Calculated properties

| crystal | case | theory | remark | penetration energy of the molecule through the preadsorbed layer vs. gas phase [eV] |
|---|---|---|---|---|
| H2 adsorbed on Rh(111) precovered with 11.9 F per nm² | 1.01 nm² cell | r2SCAN+rVV10//rev-vdW-DF2 | the slab's lower magnetic state isn't used; a rough estimate, and no saddle | 0.13 |
| adsorbed WBr5 on tetragonal WSi2(112) (Si termination, 6.4 Cl/nm² preadsorbed) | in-plane cell area 1.24 nm² | optB88-vdW//rev-vdW-DF2 | the layer has a lower arrangement that the search missed; may include a further rebuilding of the surface; a rough estimate, and no saddle | 0.09 |
| SiH2Cl2 adsorbed on the Si-terminated (10-12) face of TaSi2 after preadsorption of 3.9 N(CH3)2 species per nm² | in-plane cell area 1.53 nm² | rev-vdW-DF2 | a rough estimate, and no saddle | 0.40 |
| H2 on CO-precovered Mo(110) (12.5 CO/nm²) | in-plane cell area 1.12 nm² | optB88-vdW//rev-vdW-DF2 | a rough estimate, and no saddle | 1.20 |